Simulation summary

[HSE06 ΔSCF] SiO2/Si(110) stack, Si atom (bonded to 1 O at 1.67 Å and 3 Si at 2.32 to 2.35 Å; 4.1 Å from the defect's centre; 1.0 Å into the Si from the interface) at a Si vacancy (charge 0; 1.0 Å into the Si from the interface) in a stack (remark: atoms' shifts narrowly missed their lab check; one small model of the interface; atoms move off their sites; the frozen core made Si's shifts 12% too large in test molecules; not converged with the cell's size): BE(Si 2p) − mean BE(Si 2p inside defect-free Si) = 0.65 eV